| Crystal | Symmetry | Theory | Result |
|---|---|---|---|
| tetragonal Lu₂Ge₂O₇ | P4₁2₁2 | DFT-r2SCAN | elastic stiffness C11 286 GPa; elastic stiffness C12 93.4 GPa; elastic stiffness C13 90.3 GPa; elastic stiffness C33 296 GPa; elastic stiffness C44 51.1 GPa; elastic stiffness C66 60.6 GPa |
| monoclinic K₂Ca(SO₄)₂·H₂O | P2₁/m | DFT-r2SCAN | hole effective mass along b 16 m₀; m_h* along a 25 m₀ |
| hexagonal SrRh₆GeAs₃ | P6̄m2 | DFT-r2SCAN | bare Drude plasma energy 3.13 eV; lowest unscreened intraband plasma energy over electric-field directions 3.07 eV; lowest bulk plasmon energy 18.47 eV; solar absorptance α_s (opaque) 46 %; daylight transmittance of a 10 nm film 21 %; spectral extent of optical hyperbolicity 0.00 eV |
| SrAg6Al6 | Immm | DFT-r2SCAN | partial DOS of Sr 4d states at E_F per eV and Sr atom 0.41; partial DOS of Ag 4d states at E_F per eV and Ag atom 0.044; partial DOS of Al 3p states at E_F per eV and Al atom 0.24 |
| tetragonal TiIr₅Al₄ | P4/mmm | DFT-r2SCAN | interband imaginary permittivity ε″ at 3 eV 14; interband imaginary permittivity ε″ at 5 eV 10 |
| triclinic Cd(SH)₂ | P1̄ | r2SCAN+rVV10 | computed bandgap energy 2.78 eV |
| orthorhombic LaY₂Si₄ | Immm | DFT-r2SCAN | V/N 21.6 A^3/atom |
| CaAu3 | Pmmn | DFT-r2SCAN | partial DOS of Ca 3d states at E_F per eV and Ca atom 0.30; partial DOS of Au 5d states at E_F per eV and Au atom 0.072 |
| orthorhombic BaMgIn | Imm2 | DFT-r2SCAN | In NQCC (absolute value) 138 MHz; highest In NQR frequency 23.0 MHz |
| K3Cu3Nb2S8 | C2/c | r2SCAN+rVV10 | principal EFG component V_zz at the Nb site -4.51 ×10²¹ V/m²; asymmetry parameter η of the Nb EFG tensor 0.88; Nb NQCC (absolute value) 34.9 MHz; highest Nb NQR frequency 5.43 MHz |
| cubic Sr₃Pd₂₀Si₆ | Fm3̄m | DFT-r2SCAN | electronic DOS at the Fermi energy 0.35 per eV per atom |
| cubic AgPt₂S₄ | Fd3̄m | DFT-r2SCAN | DOS at the Fermi level (SOC included) 0.66 per eV per atom |